Simulation summary

SCAN gives InAsO3 (space group R3m) a V/N of 15 Å^3/atom.